DFT results

GaMe3 adsorbed on α-cristobalite SiO2(101) with 4.9 Cl per nm² (adsorbed as the whole molecule, 0.61 per square nanometre) was studied in r2SCAN+rVV10 (remark: at best metastable, as a reacted form is lower in r2SCAN+rVV10), where its deformation energy of the surface equals 0.03 eV, its deformation energy of the adsorbate equals 0.01 eV, its interaction energy of the deformed adsorbate and surface equals -0.43 eV and its nonlocal dispersion term of the adsorption energy equals -0.29 eV.
AlMe2(OiPr) adsorbed on a free monolayer of WS2 (adsorbed as the whole molecule, 0.72 per square nanometre) was studied in r2SCAN+rVV10, where its deformation energy of the surface equals 0.00 eV, its deformation energy of the adsorbate equals 0.11 eV, its interaction energy of the deformed adsorbate and surface equals -0.78 eV and its nonlocal dispersion term of the adsorption energy equals -0.48 eV.
RuCp2 adsorbed on bare tetragonal SrTiO3(001), TiO2-ended (adsorbed as the whole molecule, 0.83 per square nanometre) was studied in r2SCAN+rVV10 (remark: the real surface's reconstruction is left out), where its deformation energy of the surface equals 0.06 eV, its deformation energy of the adsorbate equals 0.05 eV, its interaction energy of the deformed adsorbate and surface equals -1.02 eV and its nonlocal dispersion term of the adsorption energy equals -0.51 eV.
Within r2SCAN+rVV10, SiMe3Cl adsorbed on bare anatase TiO2(001) (adsorbed as the whole molecule, 0.78 per square nanometre) (remark: the real surface's reconstruction is left out; the surface is metastable, as it has a lower form; at best metastable, as a reacted form is lower in r2SCAN+rVV10) is found to have a deformation energy of the surface of 0.13 eV, a deformation energy of the adsorbate of 0.11 eV, an interaction energy of the deformed adsorbate and surface of -0.99 eV and a nonlocal dispersion term of the adsorption energy of -0.36 eV.
Within r2SCAN+rVV10, MgCp2 adsorbed on bare θ-TaN(0001), ending in Ta (coverage 1.12 per nm², intact) (remark: partly dissociated, with a bond stretched by over 18%; the surface is metastable, as it has a lower form; at best metastable, as a reacted form is lower in r2SCAN+rVV10) is found to have a deformation energy of the surface of 0.50 eV, a deformation energy of the adsorbate of 10.12 eV, an interaction energy of the deformed adsorbate and surface of -15.66 eV and a nonlocal dispersion term of the adsorption energy of -1.19 eV.
Within r2SCAN+rVV10, NF3 adsorbed on F-terminated Si(100)-(2×1) with one F per dimer atom (adsorbed as the whole molecule, 0.85 per square nanometre) (remark: at best metastable, as a reacted form is lower in r2SCAN+rVV10) is found to have a deformation energy of the surface of 0.01 eV, a deformation energy of the adsorbate of 0.02 eV, an interaction energy of the deformed adsorbate and surface of -0.30 eV, a nonlocal dispersion term of the adsorption energy of -0.17 eV, a zero-point energy change on adsorption of 0.02 eV and a highest harmonic wavenumber of the adsorbate of 1047 cm-1.
CH4 adsorbed on germanium (100)-(2×1) with one SH and one H on every dimer, the SH groups lined up on the same side of the row (adsorbed as the whole molecule, 0.78 per square nanometre) was studied in r2SCAN+rVV10, where its deformation energy of the surface equals 0.00 eV, its deformation energy of the adsorbate equals 0.00 eV, its interaction energy of the deformed adsorbate and surface equals -0.14 eV, its nonlocal dispersion term of the adsorption energy equals -0.09 eV, its zero-point energy change on adsorption equals 0.03 eV and its highest harmonic wavenumber of the adsorbate equals 3143 cm-1.
H2 on fluorinated bixbyite Y2O3(111) (3.1 bridging F/nm²) (adsorbed as the whole molecule, 0.52 per square nanometre) was studied in r2SCAN+rVV10, where its deformation energy of the surface equals 0.00 eV, its deformation energy of the adsorbate equals 0.00 eV, its interaction energy of the deformed adsorbate and surface equals -0.16 eV, its nonlocal dispersion term of the adsorption energy equals -0.04 eV, its zero-point energy change on adsorption equals 0.08 eV and its highest harmonic wavenumber of the adsorbate equals 4298 cm-1.
Within r2SCAN+rVV10, EtOH adsorbed on bare amorphous HfO2 (coverage 0.84 per nm², intact) (remark: one small patch, and a learned potential made the glass; at best metastable, as a reacted form is lower in r2SCAN+rVV10) is found to have a deformation energy of the surface of 0.37 eV, a deformation energy of the adsorbate of 0.35 eV, an interaction energy of the deformed adsorbate and surface of -2.72 eV and a nonlocal dispersion term of the adsorption energy of -0.31 eV.
Within r2SCAN+rVV10, AlMe2(OiPr) adsorbed on fluorinated rutile SnO2(110), with 4.7 terminal F and 4.7 bridging F per nm² (coverage 0.78 per nm², intact) (remark: the gap nearly closes, so it's sensitive to the cell and method; at best metastable, as a reacted form is lower in r2SCAN+rVV10) is found to have a deformation energy of the surface of 1.55 eV, a deformation energy of the adsorbate of 1.03 eV, an interaction energy of the deformed adsorbate and surface of -4.39 eV and a nonlocal dispersion term of the adsorption energy of -0.58 eV.
Within r2SCAN+rVV10, acetic acid adsorbed on fluorinated wurtzite ZnO(0001), with 5.6 bridging F per nm² (adsorbed as the whole molecule, 0.92 per square nanometre) (remark: the slab has an unscreened polarization field; at best metastable, as a reacted form is lower in r2SCAN+rVV10) is found to have a deformation energy of the surface of 0.38 eV, a deformation energy of the adsorbate of 0.25 eV, an interaction energy of the deformed adsorbate and surface of -2.23 eV and a nonlocal dispersion term of the adsorption energy of -0.27 eV.